Crystal, Symmetry, Case, Theory, Remark, Result
(100) LiF, -, "ligand transfer F* + Ga(NMe2)3 → NMe2* + GaF(NMe2)2, which hands NMe2 to a top Li atom (originally bonded to 5 F), 1.18 nm² surface cell", r2SCAN+rVV10, not checked against measurements; the product has a lower form, "net reaction energy including product desorption, relative to the separated reactants 3.18 eV"
2H-AlN, -, "silicon-oxygen pair (Si_Al–O_N), charge -1, spin 1/2, about Cs symmetry, nucleus: N with 3 Al at 1.88 to 1.91 Å and 1 Si at 1.96 Å, 1.96 Å from the atom with the most spin, mean of 2 alike", PBEsol on HSE06 geometries, -, ¹⁴N isotropic hyperfine coupling constant 33.8 MHz; dipolar hyperfine coupling T of ¹⁴N (A∥ = A_iso + 2T) 1.81 MHz; quadrupolar coupling constant C_Q for nitrogen-14 1.02 MHz; ∫(ρ↑ − ρ↓) dV over the atom's Voronoi cell 0.051 electrons
a-SiCN:H with 21 at.% H (modeled as Si₄₆N₃₂C₂₆H₂₈), -, "reaction Si-C + HCl → Si-Cl + H-C of one molecule with one Si-C bond, average of 2 typical bonds", rev-vdW-DF2 on r2SCAN+rVV10 geometries, the same calculation in r2SCAN+rVV10 missed its lab check on reaction energies; the glass is a bond-switching model; this glass's gap and easiest reactions may be those of defects; many such bonds gave no path, product-state energy with the free molecule plus empty glass as the zero of energy (negative = more stable) -0.35 eV
interstitial O near the interface of amorphous Al2O3 on amorphous SiO2, -, "5.5 Å into the amorphous Al2O3 from interface 2, bonded to 1 O at charge +2, bonded to 2 Al at charge -2", DFT-HSE06, one site in one model; shallow levels aren't counted; includes a wider rearrangement of the stack; the defect moves or rebonds away from this site; its depth differs with its charge, stable charge state q at E_F = E_V (amorphous Al₂O₃) 2 e; defect charge state with the Fermi level at the conduction band edge of amorphous Al₂O₃ -2 e
gas-phase protolysis RuCp2 + PH3 → Ru(PH2)Cp + CpH, -, -, transition-state theory with Eckart tunneling on PBE0-D3(BJ)//ωB97X-D3(BJ), the same calculation in ωB97M-V missed its lab check on rates; another path may be far faster, base-10 logarithm of the limiting high-pressure rate constant k_∞ in cm³ molecule⁻¹ s⁻¹ at 100 °C -40.6; base-10 logarithm of the limiting high-pressure rate constant k_∞ in cm³ molecule⁻¹ s⁻¹ at 200 °C -33.3; base-10 logarithm of the limiting high-pressure rate constant k_∞ in cm³ molecule⁻¹ s⁻¹ at 300 °C -28.7; base-10 logarithm of the limiting high-pressure rate constant k_∞ in cm³ molecule⁻¹ s⁻¹ at 400 °C -25.9
amorphous Ga-Zn oxide (Ga:Zn = 1:1), -, "O atom (bonded to 2 Ga and 1 Zn; 3.60 Å from the defect) at an O vacancy holding one H (charge +1; as H on metal; the missing O was bonded to 2 Ga and 1 Zn; nearest metals Ga at 1.6 Å, Ga at 2.0 Å, Zn at 2.5 Å, Zn at 3.1 Å and Zn at 3.3 Å)", DFT-r2SCAN, such values missed their lab check; a learned potential made the glass, ¹⁷O C_Q 4.73 MHz; electric field gradient asymmetry parameter 0.59
clean GaSb(110), -, "reaction H2S(g) → SH* + H* (dissociative adsorption; SH goes to the Ga atom and H to the Sb atom) at two bonded surface atoms (bare Ga and bare Sb), 1.58 nm² cell", transition-state theory on RPBE//r2SCAN+rVV10, r2SCAN+rVV10 missed its lab check on barriers, log10 of the reaction rate per free site in s⁻¹ from the gas at 1 Torr and 400 °C -3.9; log10 of the reaction rate per free site in s⁻¹ from the gas at 1 Torr and 550 °C -2.7; log10 of the reaction rate per free site in s⁻¹ from the gas at 1 Torr and 700 °C -1.9
bare Rh(111), -, "surface Rh atom (bonded to 9 Rh, and to C and Al of the adsorbate; 0.2 Å above the adsorbate-free surface's top heavy atom; one of 2 alike) beside the adsorbed product of the step AlMe3 → AlMe2* + Me*, coverage 1.01 per nm²", RPBE ΔSCF on r2SCAN+rVV10 geometries, "its lab check passed, but had no case like this; the product may have lower forms", "E_B(Rh 3d5/2) (E_F = 0, calibrated to one experimental line) 307.14 eV; ΔBE(Rh 3d5/2) vs. the substrate peak -0.08 eV"
zincblende BN, -, "boron-on-nitrogen antisite defect (B_N), charge +1, spin 1/2, about Cs symmetry, nucleus: B with 4 N at 1.55 to 1.59 Å, 3.85 Å from the atom with the most spin", DFT-HSE06, the ground state is unsure; in a test radical the isotropic part was over 25% off the all-electron value, a_iso(¹¹B) 8.03 MHz; ¹¹B anisotropic hyperfine constant b (A∥ = a + 2b) 2.08 MHz
the aqueous oxidation of the Si-Si bond of Si(SiH3)F2-SiH3 (a cluster model of silicon) by HO2⁻, -, "2 further explicit waters, etchant at 1 mol/L, multistep oxidation", ωB97M-V/SMD//B3LYP-D4, this method missed its lab check; the change with temperature is unreliable, "effective activation Gibbs energy at 80 °C (maximum rise above the lowest preceding minimum, reactants included) 30.5 kJ mol⁻¹; base-10 logarithm of the per-bond Eyring rate in s⁻¹ at 80 °C and an etchant concentration of 1 mol L⁻¹ 8.4"
the reaction H2* + Br* → HBr* + H* on Mo/Si-terminated tetragonal MoSi2(110), -, -, optB88-vdW//rev-vdW-DF2, the same calculation in rev-vdW-DF2 missed its lab check; the top lies below the separated reactants or products, E_a relative to separately adsorbed reactants 1.39 eV
an extra Sn atom in hydrogenated amorphous silicon carbide (SiC:H) with 42% H, -, "charge +1, Fermi level at mid-gap, mean over cells' lowest sites", HSE06 on r2SCAN geometries, not checked against measurements; the glass is a bond-switching model, dissolution energy with respect to a free Sn atom 0.17 eV
Al₃Pt₂, "P-3m1, #164", "freestanding 0.8 nm (10-10) film, 7 atomic planes, top and bottom surfaces terminated by aluminum", DFT-r2SCAN, this method missed its lab check on elements' work functions, work function 3.87 eV
monoclinic ZrO2, P21/c, "Ga on Zr's site next to N on O's site, charge +2, on the O site with 3 Zr at 2.05 to 2.16 Å, atom: Zr with 6 O at 2.03 to 2.25 Å and 1 N at 2.43 Å, 2.2 Å from the defect", PBEsol ΔSCF on r2SCAN geometries, "such values missed their lab check, which had only other elements", Zr 3d core-level shift relative to the perfect crystal 0.28 eV
Hf-site Ga near the a-HfO₂/a-InGaZn₄O₇ interface, -, "1.2 Å into the amorphous HfO2 from interface 2, at a site bonded to 6 O, Fermi level at the VBM of amorphous InGaZn4O7, against α-Ga and hcp Hf", HISS, one site in one model; not converged with the cell's size; a hybrid's energy for a metal is a doubtful reference; not checked against measurements, ΔH_f (q = -1) 8.48 eV
SnCu₃, "Pmmn, #59", "(001) surface, D0a structure, axes b < c < a, 19.1 Å slab, relaxed in the 1×1 cell, cut between atomic planes 1.51 Å apart, with Sn outermost on both sides", DFT-r2SCAN, -, work function Φ 4.6 eV
amorphous indium-zinc oxide (1:3 In:Zn), -, "O atom (bonded to 2 In and 2 Zn at 1.93 to 2.44 Å), pristine, quenched model 6", HSE06 on r2SCAN geometries, such values missed their lab check; a learned potential made the glass, ¹⁷O C_Q 3.74 MHz
HfZrO4, Pc, "C on O's site next to La on Zr's site, polar orthorhombic phase, Hf and Zr in alternate (001) planes, charge 0, spin 1/2, on the O site with 1 Hf and 2 Zr at a mean 2.11 Å, about C1 symmetry, nucleus: Zr with 7 O at 2.00 to 2.45 Å and 1 C at 2.18 Å, 2.18 Å from the atom with the most spin", PBEsol on HSE06 geometries, -, quadrupolar coupling constant of ⁹¹Zr 74.1 MHz; ∫(ρ↑ − ρ↓) dV over the atom's Voronoi cell 0.015 electrons
Co(0001) (clean surface), -, "As atom (bonded to 3 H, and to Co of the surface) of intact adsorbed AsH3, surface coverage 1.19 nm⁻²", r2SCAN ΔSCF on r2SCAN+rVV10 geometries, "its lab check passed, but had no case like this; its calibration, in a metal, may not carry over; at best metastable, as a reacted form is lower", "E_B(As 3d5/2) (E_F = 0, calibrated to one experimental line) 42.44 eV"
an extra Ag atom in porous organosilicate glass (SiCOH) with two methyl groups to three Si, -, mean over cells' lowest sites, HSE06 on r2SCAN geometries, not checked against measurements; the glass is a bond-switching model; this method may prefer other sites; inside a band, (2+/+) CTL above the VBM -0.36 eV
amorphous In-Ga oxide (In:Ga = 1:5), -, "O atom (bonded to 2 In and 2 Ga; 2.96 Å from the defect) at interstitial H (charge +1; as a hydroxyl; nearest metals Ga at 2.3 Å, In at 2.6 Å, Ga at 2.7 Å, In at 2.9 Å and In at 2.9 Å)", HSE06 on r2SCAN geometries, such values missed their lab check; a learned potential made the glass, ¹⁷O C_Q -4.46 MHz
AlIr, "Pm-3m, #221", "vacancy-mediated iron diffusion, substitutional on the Ir site, paired with V_Ir", DFT-r2SCAN, not checked against measurements; the ideal crystal is unstable in this method; an upper bound; activation energies built on it missed their lab check, "migration barrier in all three dimensions 4.88 eV; maximum saddle-point energy of the dopant-moving jumps, with the lowest dopant–vacancy pair as zero 2.98 eV"
H interstitial in amorphous In-Hf-O (In:Hf = 5:1), -, averaged across samples, HSE06 + transition-state theory with r2SCAN prefactors, "a learned potential made the glass; the activation energy is too high, to judge by measurements on In-Ga-Zn oxides", "activation energy for defect diffusion (charge +1, 100–400 °C) 1.25 eV"
O on C's site with added H near the interface of SiO2 on 4H-SiC(11-20), -, 2.5 Å into the 4H-SiC from interface 1, DFT-HSE06, one site in one model; this method missed its lab check, "C-13 Fermi-contact coupling constant of the atom with the highest spin density, charge state +2 55.2 MHz"
α-GeSe, "Pnma, #62", interstitial palladium atom (Pdᵢ), r2SCAN+rVV10 with HSE06 band edges, "a lower state may be missing; a charge may not be stable; unreliable, as a larger cell changes the relaxation energy greatly", Franck-Condon shift d_FC for capture of an electron by a center of charge +1 0.26 eV; mean phonon energy of the q → q − 1 electron-capture transition with q = +1 16 meV
reaction 5/2 ZrBr4(g) + Si2Cl6(g) + 5 H2(g) → ZrSi2(s) + 3/2 ZrCl4(g) + 10 HBr(g), -, -, optB88-vdW//rev-vdW-DF2, "this method missed its lab check, putting depositions too far uphill", "reaction energy without zero-point or thermal corrections 8.67 eV; free energy change of the reaction at 200 °C, 1 bar of each gas 6.40 eV; free energy change of the reaction at 300 °C, 1 bar of each gas 5.96 eV; free energy change of the reaction at 400 °C, 1 bar of each gas 5.54 eV"
single Re adatom on α-cristobalite SiO2(101) with 4.9 single silanols per nm², -, unreacted on the surface, HSE06+D3(BJ)//r2SCAN+rVV10, the same calculation in r2SCAN+rVV10 missed its lab check; rests on an intact structure that is metastable against reacting with the surface, energy released on adsorbing a free atom from vacuum (positive if exothermic) 0.44 eV
amorphous In-Ga oxide (In:Ga = 2:1), -, "In atom (neighbours O at 2.11, 2.13, 2.15, 2.24, 2.25 and 2.39 Å; nearest metal In at 3.35 Å; 3.11 Å from the defect) at interstitial H (charge +1; as a hydroxyl; nearest metals Ga at 2.4 Å, In at 2.6 Å, Ga at 2.9 Å, In at 2.9 Å and In at 3.1 Å)", LAK on r2SCAN geometries, "such values missed their lab check, which had only other elements; a learned potential made the glass", ¹¹⁵In quadrupolar coupling constant C_Q 194 MHz; electric field gradient asymmetry parameter 0.47
NiSi₂, -, "[11-2]-oriented open step edge on the (111) face, structure: fluorite (C1), reconstruction: none, terrace termination: full Si-Ni-Si layer, step height: one layer, vicinal surface: (375), terrace width: 9.5 Å, edge termination: third lowest in PBEsol energy at mid-range μ, least coordinated atom: Ni (CN 4), Si deficiency relative to bulk and terraces: 1 per period", LDA on rescaled PBEsol geometries, "rough, as it depends on the slab's thickness; such dipoles came out smaller than the few measured ones", step-edge dipole p_step per unit cell along the step (positive if the work function drops) -0.096 D
Si dangling bond (backed by two N and one O) with added O near the interface of Si4O5N2 on Si(001), -, "4.1 Å deep in a-Si₄O₅N₂, measured from interface 1", DFT-HSE06, one site in one model; the passivant also bonds to other atoms; its rebonding leaves an atom further out short of a bond, "net spin magnetic moment in charge state +1 0.00 Bohr magnetons; shortest interatomic distance from the O atom to a bonded neighbour, Si, charge state +1 1.642 Å; intrinsic atomic orbital (IAO) partial charge of O in charge state +1 -0.92 e"
FeSi-type RuSi, -, interstitial palladium atom (Pdᵢ), DFT-HSE06, this charge state isn't settled, Pd–Si nearest-neighbour bond length for charge +2 2.14 Å; Pd–Si nearest-neighbour bond length for charge +1 2.13 Å; Pd–Si nearest-neighbour bond length for charge -2 2.13 Å
one Cu atom adsorbed on the Au(111) slab with an applied equibiaxial tensile strain of 1.5%, -, -, transition-state theory on RPBE with r2SCAN+rVV10's prefactor, "not checked against measurements; only a scale, as the barrier is under 3 kT", hopping rate per path in the easiest direction at 100 °C 1.5e+11 s⁻¹; hopping rate per path in the easiest direction at 250 °C 3.4e+11 s⁻¹; hopping rate per path in the easiest direction at 400 °C 5.5e+11 s⁻¹